{"compound": "(21-30)-oriented wurtzite gallium antimonide surface", "space_group": "P6_3mc", "system": "GaSb termination above GaSb", "method": "r2SCAN+rVV10", "surface energy [J m⁻²]": 0.62}